1. VPd (Pnma), (100) surface, 4.6 Å film: vdW-DF3-opt2 γ<sub>surf</sub> 1.9 J/m^2
2. rhombohedral CdSe<sub>2</sub>Te<sub>2</sub>Zn<sub>3</sub> (R3m), (11-20) surface plane, 6.3 Å thick: HISS (remark: doubtful: it includes the strain energy of another functional's geometry) γ<sub>surf</sub> 0.3 J/m^2
3. LaCO (C2/m), (010) surface, 5.9 Å film: optB88-vdW γ<sub>surf</sub> 1.1 J/m^2
4. tetragonal Pt<sub>4</sub>Sc<sub>5</sub>Zn (P4/mmm), (110) surface plane, 9.4 Å thick: hybrid DFT (HSE06) (remark: doubtful: it includes the strain energy of another functional's geometry) γ<sub>surf</sub> 1.3 J/m^2
5. BaZn2Bi2 (I4/mmm), (100) surface, 10.0 Å film: DFT (PBEsol) γ<sub>surf</sub> 0.4 J/m^2
6. monoclinic AlNi<sub>4</sub>Zn (C2/m), (100) surface plane, 15.3 Å thick: HISS (remark: doubtful: it includes the strain energy of another functional's geometry) γ<sub>surf</sub> 2.0 J/m^2
7. Li2BaCaP2 (P-3m1), (11-20) surface, 4.4 Å film: DFT (LDA) (remark: doubtful: it includes the strain energy of another functional's geometry) γ<sub>surf</sub> 0.9 J/m^2
8. hexagonal SbSc<sub>2</sub>Se (P-6m2), (11-20) surface plane, 9.8 Å thick: mBEEF (remark: doubtful: it includes the strain energy of another functional's geometry) γ<sub>surf</sub> 0.9 J/m^2
9. tetragonal AsScSr (I4/mmm), (100) surface plane, 6.6 Å thick: DFT (r2SCAN) γ<sub>surf</sub> 0.8 J/m^2
10. rhombohedral Mg<sub>2</sub>PtSr (R3m), (11-20) surface plane, 6.9 Å thick: hybrid DFT (HSE06) (remark: doubtful: it includes the strain energy of another functional's geometry) γ<sub>surf</sub> 0.7 J/m^2
11. monoclinic LiP (lithium monophosphide) (P2<sub>1</sub>/c), (010) surface plane, 9.8 Å thick: HSEsol (remark: doubtful: it includes the strain energy of another functional's geometry) γ<sub>surf</sub> 0.9 J/m^2
12. tetragonal Mg<sub>4</sub>Zr<sub>5</sub> (I4/mmm), (100) surface plane, 9.4 Å thick: DFT (LDA) (remark: doubtful: it includes the strain energy of another functional's geometry) γ<sub>surf</sub> 1.7 J/m^2
13. La6C2N (C2/m), (010) surface, 3.6 Å film: vdW-DF-C09 (remark: doubtful: it includes the strain energy of another functional's geometry) γ<sub>surf</sub> 1.1 J/m^2
14. orthorhombic CaMgPd (Pnma), (100) surface plane, 14.5 Å thick: r2SCAN+SOC (remark: doubtful: it includes the strain energy of another functional's geometry) γ<sub>surf</sub> 1.1 J/m^2
15. GdPd2Si (Pnma), (100) surface, 7.3 Å film: DFT (r2SCAN) γ<sub>surf</sub> 1.6 J/m^2
16. tetragonal FeOPdTe (P4/nmm), (100) surface plane, 5.8 Å thick: DFT (PBEsol) γ<sub>surf</sub> 0.8 J/m^2
17. monoclinic CrRu<sub>2</sub> (C2/m), (001) surface plane, 12.0 Å thick: BEEF-vdW (remark: doubtful: it includes the strain energy of another functional's geometry) γ<sub>surf</sub> 3.0 J/m^2
18. La2Pd6B (R-3m), (0001) surface, 5.1 Å film: HSEsol (remark: doubtful: it includes the strain energy of another functional's geometry) γ<sub>surf</sub> 1.0 J/m^2
19. Ag2NaAsO4 (I-42m), (100) face, 12.3 Å thick film: HISS (remark: doubtful: it includes the strain energy of another functional's geometry) γ<sub>surf</sub> 0.7 J/m^2
20. tetragonal InPt<sub>2</sub>Sc<sub>3</sub> (P4/mmm), (101) surface plane, 6.3 Å thick: r2SCAN+SOC (remark: doubtful: it includes the strain energy of another functional's geometry) γ<sub>surf</sub> 1.5 J/m^2
21. monoclinic AgBi<sub>2</sub>FO<sub>3</sub> (P2<sub>1</sub>/m), (010) surface plane, 5.3 Å thick: DFT (r2SCAN) γ<sub>surf</sub> 0.5 J/m^2
22. orthorhombic GaHf<sub>2</sub>Zn<sub>2</sub> (Cmmm), (110) surface plane, 4.0 Å thick: DFT (r2SCAN) γ<sub>surf</sub> 1.8 J/m^2
23. tetragonal Se<sub>4</sub>Ta (P4/mcc), (110) surface plane, 16.7 Å thick: DFT (PBEsol) γ<sub>surf</sub> 0.2 J/m^2
24. rhombohedral Ba<sub>4</sub>BrHN<sub>2</sub> (R-3m), (11-20) surface plane, 4.0 Å thick: DFT (LDA) (remark: doubtful: it includes the strain energy of another functional's geometry) γ<sub>surf</sub> 0.5 J/m^2